Ba3Te2Br in C2/m, #12 by r²SCAN+rVV10 → electrons per atom (filled shells, Br 4p) 5.8, band centre from the Fermi level (filled shells, Br 4p) -6.16 eV